r2SCAN+rVV10 gives spinel ZnCr2O4(111) on 4H SiC(10-10) a W_sep of 2.63 J/m², a minimum interfacial distance of 1.58 Å and an interfacial dipole shift of -0.644 eV.